Calculated properties

| crystal | symmetry | functional | result |
|---|---|---|---|
| monoclinic CaSnP2Se6 | P21, monoclinic | DFT-r2SCAN | mass density 4.45 g/cm^3; decomposition energy ΔE_d (compound minus competing phases) 12 meV per atom; cohesive energy E_c 3.39 eV per atom |
| monoclinic CsTlTi2O5 | Cm, monoclinic | DFT-HSE06 | computed electronic band gap 4.23 eV |